First-principles data

| Crystal | Symmetry | Case | Theory | Remark | Result |
|---|---|---|---|---|---|
| CH3C(CH2)CHC(CH2)CH2* + O* -> CH3C(CH)CHC(CH2)CH2* + OH* on Ru (10-15) | - | - | r2SCAN+rVV10//rev-vdW-DF2 | the same calculation in rev-vdW-DF2 missed its lab check | activation barrier from the separately adsorbed reactants 2.25 eV |
| fluorinated m-ZrO2(-111) with 18.0 F/nm² | - | reaction Zr(hfac)2* + 2 F* → Zr vacancy + ZrF2(hfac)2(g) at a top Zr atom (originally bonded to already come out onto the surface, 6.4 Å from its site, and has 6 F), in a rebuilt form of the surface, 1.33 nm² cell | RPBE//r2SCAN+rVV10 | not checked against measurements; crowded by its periodic images; the surface has many rebuilt forms, and lower ones may exist; the surface is metastable, as it has a lower form | desorption energy of the etch product -0.16 eV |
| α-cristobalite SiO2 cut along the (101) plane and hydroxylated to 4.9 Q³ Si–OH groups per nm² | - | etch step (*O)3Si(SH) + HF(g) → (*O)3SiF + H2S(g) (HF replacing SH), 1.63 nm² cell | transition-state theory on HSE06-D3(BJ)//r2SCAN+rVV10 with a CCSD(T) cluster correction | r2SCAN+rVV10 missed its lab check on barriers | log10 of the rate of crossing the barrier in s⁻¹ (from the gas at 1 Torr, per free site, 25 °C) -17.7; log10 of the rate of crossing the barrier in s⁻¹ (from the gas at 1 Torr, per free site, 250 °C) -8.9; log10 of the rate of crossing the barrier in s⁻¹ (from the gas at 1 Torr, per free site, 600 °C) -4.2; log10 of the rate constant of crossing the barrier in s⁻¹ (from the adsorbed state, 25 °C) -14.5; log10 of the rate constant of crossing the barrier in s⁻¹ (from the adsorbed state, 250 °C) -3.0; log10 of the rate constant of crossing the barrier in s⁻¹ (from the adsorbed state, 600 °C) 3.2 |
| θ-Al2O3 | C2/m | F on O's site, charge 0, spin 1/2, on the O site with 3 Al at a mean 1.79 Å, about Cs symmetry, nucleus: Al with 3 O at 1.75 to 1.81 Å and 1 F at 1.97 Å, with the most spin, mean of 2 alike | PBEsol on HSE06 geometries | this charge is never the stable one | quadrupole coupling eQVzz/h of ²⁷Al 15.9 MHz; net spin on the atom (in its Voronoi cell) 0.261 electrons |
| trivalent silicon center (three Si-Si back bonds) plus added chlorine near the (001) Si/Al2O3 boundary | - | 0.9 Å into the Si from interface 1, the upper (001) face of Si against Al2O3 | TASK | one site in one model; one charge is only metastable; a lower structure may be missing; the passivant also bonds to other atoms; the passivant doesn't stay bonded at the defect; the defect moves or rebonds away from this site; the same calculation in HSE06 missed its lab check | transition level above valence band of Si (0/-2) 1.08 eV |
| antiparallel-stacked PtS2 bilayer (interlayer sliding, AbC AcB → AbC BaC) | - | sites lettered from the bottom, anions in capitals | optB86b-vdW | the same calculation in r2SCAN+rVV10 missed its lab check; sensitive to the choice of valence shells | width of a shear domain wall (Frenkel-Kontorova model) 3.00 nm |
| gas-phase dissociation NiCl2(AsH3)⁻ → NiCl(AsH3)⁻ (rearranged) + Cl | - | - | ωB97M-V//ωB97X-D3(BJ) | not checked against measurements | dissociation energy at 0 K 3.85 eV |
| C54 titanium disilicide | - | Ge_Si center | PBEsol | not checked against measurements | relaxation volume 2.5 Å³; slope of the formation energy with tensile biaxial strain in the (001) plane -42 meV/%; slope of the formation energy with tensile strain under uniaxial stress along [100] -20 meV/% |
| SiO2 on Si(001), model 3 | - | Si dangling bond (backed by three Si, a centre of the Pb family) near the interface, 0.9 Å into the Si from interface 1, total charge 0, reaction: Si• + H2 → Si-H + H | HSE06 | one path at one site in one model; the released atom ends up bonded, not free; this method missed its lab check | forward barrier 1.13 eV; reverse barrier 0.63 eV; reaction energy (final less initial state) 0.50 eV |
| reaction SiCH2CHCH2* → CH2CHCH2* + Si* on Si-terminated PtSi(011) (axes b < a < c) | - | - | optB88-vdW//rev-vdW-DF2 | the same calculation in rev-vdW-DF2 missed its lab check | activation barrier from the adsorbed reactant 0.63 eV |
| ion-pair dissociation of gaseous AuH into Au⁺ and H⁻ by electron impact | - | - | B2GP-PLYP-D3(BJ)//ωB97X-D3(BJ) | not checked against measurements | thermochemical threshold energy at 0 K 11.68 eV |
| calcium- and titanium-codoped wurtzite AlN, with 25% and 25% of cation sites occupied, respectively | - | stress-free, one quasi-random Al24Ca12Ti12N48 cell | LDA | - | longitudinal sound speed along c at open circuit 7.91 km/s |